Simulation summary

Be2CdSSe2 (space group Cc) by PET-OMAD-S (machine-learned potential) → formation energy -0.76 eV/atom
AlB2-type yttrium diboride (space group P6/mmm), Bi_Y, 1 out of 8 by DFT (PBEsol) → density of states within about 0.4 eV of the Fermi level 0.307 states/eV per atom
In4PAsSb2 (space group I-42m) by HISS → theoretical widest gap near the Fermi level 0.607 eV, theoretical gap between filled and empty levels 0.607 eV
In3S2Se2(0 1 0) (space group C2/m), film 5.8 angstroms in thickness by DFT (PBEsol) → surface energy 0.52 J/m2
kotulskite (palladium monotelluride), Se_Te, 1 out of 16 by r2SCAN meta-GGA → lattice constant a 4.163 Å, lattice constant c 5.741 Å, mean distance from the doped site to its 6 nearest neighbours 2.766 Å, change in volume per atom -0.918 %
bridgmanite (MgSiO3) (space group Pnma) by DD-r2SCANH → theoretical widest gap near the Fermi level 10.08 eV, theoretical gap between filled and empty levels 10.08 eV; vs observed: MgSiO3 (enstatite, Pbca): band gap 8.8 eV (300 K, normal-incidence specular reflectance)
CeIr2Sn2(1 0 0) (space group P4/nmm), film 4.4 angstroms in thickness by HISS (remark: doubtful) → work function 3.77 eV
ilmenite cadmium metastannate by HSE06 hybrid DFT → volume 13.1 Å³/atom
BiBr6CsGe(11-20) (space group P312), film 14.5 angstroms in thickness by HSE06 hybrid DFT (remark: doubtful: it includes the strain energy of another functional's geometry) → surface energy 0.09 J/m2
InAl2PSb2 (space group P3m1), (11-20) surface, 10.7 Å film by rev-vdW-DF2 (remark: doubtful: it includes the strain energy of another functional's geometry) → surface energy 0.49 J/m2
Si4C (space group Imm2), Bi substituting for Si (site 2 of 5), 1 in 40 by GFN1-xTB (tight binding) → density of states within about 0.4 eV of the Fermi level 0.133 states/eV per atom
HfSSe3Ti (space group C2/m), nanosheet, 1L nanosheet by r2SCAN+D3(BJ) → electron affinity 5.48 eV
Ba2O6ScTi (space group Fm-3m) by AM05 → density of states within about 0.4 eV of the Fermi level 0.670 states/eV per atom, largest spin moment on one atom 0.006 μB
Pb3S2Se(0 1 0) (space group P21/m), film 4.2 angstroms in thickness by DFT (PBEsol) → surface energy 0.26 J/m2
Cu2Ti (space group P63/mmc), Fe_Cu (site 1 of 2), 1 out of 24 by BEEF-vdW (remark: doubtful: it includes the strain energy of another functional's geometry) → substitution energy 0.56 eV
C3Ge2Sn3 (space group R3m) by r2SCAN meta-GGA → density 6.302 g/cm³, mean distance to the nearest neighbour 2.165 Å, lattice constant a 7.334 Å, lattice constant c 9.118 Å, mean distance from Ge to its 4 nearest neighbours 2.285 Å, mean distance from C to its 4 nearest neighbours 2.209 Å